{"compound": "tungstenite (tungsten disulfide)", "space_group": "P63/mmc, no. 194", "system": "H–Nb complex (H(i)–Nb(W)), 2H polytype, at the measured lattice, charge 0, C2v symmetry, local vibrational mode: the 2nd highest of 5", "method": "RPBE", "harmonic wavenumber [cm-1]": 1581}
{"compound": "bare β-Si3N4(0001)", "system": "band of the C-H stretch of CH3 bonded to Si (the lower in wavenumber of 2 such; one mode per cell) at the reacting site after the step SiMe3(NMe2) → SiMe3* + NMe2*, 1.5 nm² cell", "method": "r²SCAN+rVV10", "remark": "such values missed their lab check in r2SCAN+rVV10; the product may have lower forms", "harmonic wavenumber [cm-1]": 2992, "anharmonic wavenumber (Morse estimate) [cm-1]": 2865, "harmonic wavenumber with D in place of H [cm-1]": 2161}
{"compound": "otherwise clean Si0.75Ge0.25(001)-2×1", "system": "band of the Si-Cl stretch of Cl bonded to Si (one mode per cell) at the reacting site before the step Cl* + H* → HCl(g) (at the two atoms of one dimer (Si-Cl and Si-H)), 2.4 nm² cell", "method": "r²SCAN+rVV10", "harmonic wavenumber [cm-1]": 521, "harmonic wavenumber with D in place of H [cm-1]": 533}
{"compound": "gallium nitride", "system": "Li replacing Ga, charge -2, C3v symmetry, local vibrational mode: the 3rd highest of 7, 2-fold degenerate, in a phonon gap", "method": "DFT (r2SCAN)", "remark": "its lab check passed, but had no case like this", "harmonic wavenumber [cm-1]": 516, "harmonic wavenumber (from the fewer displacements used to compare functionals) [cm-1]": 518}
{"compound": "hydroxylated α-cristobalite SiO2(101) (single silanols, 4.9 OH/nm²)", "system": "gain peak (mostly the antisymmetric deformation of CH3 bonded to Si) in the infrared difference spectrum (after less before, reacting groups only, field normal to the surface, 20 cm-1 line width) of the step Hf-O-H* + SiMe3(NMe2) → Hf-O-SiMe3* + HNMe2 (earlier: HfCl4 binds at O-H and loses Cl as HCl, then H2O replaces the grafted group's Cl with OH, releasing HCl (three times)), 1.6 nm² cell", "method": "r²SCAN+rVV10", "remark": "such values missed their lab check in r2SCAN+rVV10; the product may have lower forms", "harmonic wavenumber [cm-1]": 1447}
{"compound": "otherwise H-covered Si(001)-2×1, with its top layer of Ge", "system": "band of the symmetric Si-H stretch of SiH2 bonded to two Ge (one mode per cell) at the reacting site before the step SiH2* → Si* + H2(g) (bridging the two atoms of one dimer (Ge and Ge)), 2.4 nm² cell", "method": "r²SCAN+rVV10", "harmonic wavenumber [cm-1]": 2197, "anharmonic wavenumber (Morse estimate) [cm-1]": 2116, "harmonic wavenumber with D in place of H [cm-1]": 1570}
{"compound": "alpha-alumina", "space_group": "R-3c, no. 167", "system": "F–C complex (F(O)–C(O)), charge -3, C1 symmetry, local vibrational mode: the highest of 2", "method": "RPBE at r²SCAN's lattice", "remark": "its lab check passed, but had no case like this", "harmonic wavenumber (80-site cell, one k-point) [cm-1]": 1006}
{"compound": "zircon-type ZrSiO4", "system": "H–F complex (H(i)–F(O)), charge 0, C1 symmetry, local vibrational mode: the 3rd highest of 4, in a phonon gap", "method": "HSE06 at r²SCAN's lattice", "remark": "its lab check passed, but had no case like this", "harmonic wavenumber [cm-1]": 845}
{"compound": "hydroxylated monoclinic HfO2(001) slab carrying 7.6 bridging OH groups per square nanometer", "system": "band of the antisymmetric Hf-O stretch of OH bonded to two Hf (mixed with the symmetric Hf-O stretch of OH bonded to two Hf; bend of OH bonded to two Hf; 4 modes per cell), 1.1 nm² cell", "method": "HSE06-D3(BJ)", "remark": "such values missed their lab check in r2SCAN+rVV10; less sure, as it couples to atoms that were held", "harmonic wavenumber (intensity-weighted mean) [cm-1]": 524}
{"compound": "bare bixbyite In2O3(111)", "system": "band of the In-O stretch of O bonded to In and Mo (2 modes per cell) at the reacting site after the step MoO2Cl2 → MoO2Cl* + Cl*, 1.8 nm² cell", "method": "r²SCAN+rVV10", "remark": "such values missed their lab check in r2SCAN+rVV10; other bonds also changed, which the equation doesn't show; noisy force constants; the product may have lower forms; less sure, as it couples to atoms that were held", "harmonic wavenumber (intensity-weighted mean) [cm-1]": 353}
{"compound": "bare ruthenium (0001) substrate", "system": "band of the symmetric Ru-F stretch of F bonded to three Ru (3 modes per cell) at the reacting site after the step WF4* → WF3* + F* (earlier: WF6 dissociates at its bond to F, then the fragment gives F to the face), 1.0 nm² cell", "method": "rev-vdW-DF2", "remark": "such values missed their lab check in r2SCAN+rVV10; the product may have lower forms", "harmonic wavenumber (intensity-weighted mean) [cm-1]": 379}
{"compound": "hydroxylated monoclinic ZrO2(001) slab carrying 7.5 bridging OH groups per square nanometer", "system": "band of the bend of OH bonded to two Zr (the 4th highest in wavenumber of 4 such; one mode per cell) at the reacting site after the step O-H* + MoO2Cl2 → O-MoO2Cl* + HCl, 1.1 nm² cell", "method": "r²SCAN+rVV10", "remark": "such values missed their lab check in r2SCAN+rVV10; the product may have lower forms; less sure, as it couples to atoms that were held", "harmonic wavenumber [cm-1]": 614}
{"compound": "InGaZnO4 (amorphous, surface OH: 6.9 nm⁻²)", "system": "band of the Ga-O stretch of OH bonded to Ga (the higher in wavenumber of 2 such; one mode per cell) at the reacting site before the step O-ZrCl3* + H2O → O-ZrCl2(OH)* + HCl (earlier: ZrCl4 binds at O-H and loses Cl as HCl), 1.2 nm² cell", "method": "r²SCAN+rVV10", "remark": "such values missed their lab check in r2SCAN+rVV10; one small patch, and a learned potential made the glass; other bonds also changed, which the equation doesn't show", "harmonic wavenumber [cm-1]": 675, "harmonic wavenumber with D in place of H [cm-1]": 664}
{"compound": "bare aluminum (111) substrate", "system": "band of the symmetric Al-O stretch of O bonded to three Al (mixed with the motion of the slab's own bonds; one mode per cell) at the reacting site after the step MoO2Cl2 → MoOCl2* + O*, 1.1 nm² cell", "method": "r²SCAN+rVV10", "remark": "such values missed their lab check in r2SCAN+rVV10; the product may have lower forms", "harmonic wavenumber [cm-1]": 495}
{"compound": "p(2×2)-O on Ir(111) at a quarter monolayer in fcc hollows", "system": "band of the bend of CH bonded to two C and Ru (mixed with the C-C stretch of CH bonded to two C and Ru; the 2nd highest in wavenumber of 6 such; one mode per cell) at the reacting site after the step Ru(EtCp)2 → C14H17Ru* + H* (Ru(EtCp)2 dissociates at a C-H bond of an ethyl's CH3), 1.0 nm² cell", "method": "DFT (PBEsol)", "remark": "such values missed their lab check in r2SCAN+rVV10; the product may have lower forms", "harmonic wavenumber [cm-1]": 1378}
{"compound": "zinc telluride", "system": "H interstitial, charge -1, C2v symmetry, local vibrational mode: the 3rd highest of 4, a bend or wag of H across its bonds to Zn and Zn", "method": "HSE06 at r²SCAN's lattice", "harmonic wavenumber (64-site cell, one k-point) [cm-1]": 682}
{"compound": "adsorbate-free monoclinic WO3(001)", "system": "band of the W-O stretch of O bonded to Mo and W (mixed with the Mo-O stretch of O bonded to Mo and W; Mo-Cl stretch of Cl bonded to Mo; one mode per cell) at the reacting site after the step MoO2Cl2 → MoO2Cl* + Cl*, 1.1 nm² cell", "method": "r²SCAN+rVV10", "remark": "such values missed their lab check in r2SCAN+rVV10; the product may have lower forms; less sure, as it couples to atoms that were held", "harmonic wavenumber [cm-1]": 449}
{"compound": "C-type yttrium oxide", "system": "H–vacancy complex (H(i)–V(Y)), charge -2, C1 symmetry, local vibrational mode: the highest of 3 found about its light atoms, mainly a stretch of O-H", "method": "RPBE at r²SCAN's lattice", "harmonic wavenumber [cm-1]": 3477}
{"compound": "4H-silicon carbide", "space_group": "P63mc, no. 186", "system": "C–As complex (C(i)–As(Si)), 4H polytype, charge -1, C1 symmetry, local vibrational mode: the highest of 2, mainly a stretch of C-C", "method": "HSE06 at r²SCAN's lattice", "harmonic wavenumber [cm-1]": 1372}
{"compound": "cubic boron arsenide", "space_group": "F-43m, no. 216", "system": "H interstitial, charge -1, C3v symmetry, local vibrational mode: the 2nd highest of 4, a bend or wag of H across its bond to B, 2-fold degenerate", "method": "RPBE at r²SCAN's lattice", "harmonic wavenumber (64-site cell, one k-point) [cm-1]": 1180}
{"compound": "gallium antimonide", "system": "Te–Be complex (Te(Sb)–Be(Ga)), charge 0, C3v symmetry, local vibrational mode: the highest of 2, 2-fold degenerate", "method": "DFT (r2SCAN)", "harmonic wavenumber [cm-1]": 445, "harmonic wavenumber (64-site cell, one k-point) [cm-1]": 451}
{"compound": "Ge(100)-(2×1), with one OH and one H on each dimer, and every OH on the same side of the row", "system": "gain peak (mostly the O-H stretch of weakly hydrogen-bonded OH bonded to Ge and Hf) in the infrared difference spectrum (after less before, reacting groups only, field normal to the surface, 20 cm-1 line width) of the step O-H* + HfCl4 → O-HfCl3* + HCl, 1.3 nm² cell", "method": "r²SCAN+rVV10", "remark": "the product may have lower forms", "harmonic wavenumber [cm-1]": 3634}
{"compound": "bare molybdenum (110) substrate", "system": "band of the rock of CH3 bonded to C (mixed with the wag of CH2 bonded to C and Zn; the 4th highest in wavenumber of 5 such; 2 modes per cell) at the reacting site after the step ZnEt2 → ZnEt* + Et*, 1.1 nm² cell", "method": "DFT (PBEsol)", "remark": "such values missed their lab check in r2SCAN+rVV10; the product may have lower forms", "harmonic wavenumber (intensity-weighted mean) [cm-1]": 902}
{"compound": "aluminum nitride", "system": "H–Li complex (H(i)–Li(Al)), charge +1, Cs symmetry, local vibrational mode: the only one, mainly a stretch of N-H", "method": "HSE06 at r²SCAN's lattice", "remark": "the ground state's spin is unsure", "harmonic wavenumber [cm-1]": 3473}